{"formula": "aqueous Si-O scission with HF as the etching species (SiF3-OGe(OH)3 cluster for SiGe oxide)", "case": "associative pathway, 3 additional explicit waters, etchant concentration 1 mol/L", "xc": "LC-ωPBE-D3(BJ)/SMD//B3LYP-D4", "remark": "this method missed its lab check; the change with temperature is unreliable", "lg(k/s⁻¹) per bond from Eyring theory at 80 °C and c(etchant) = 1 mol/L": 6.0}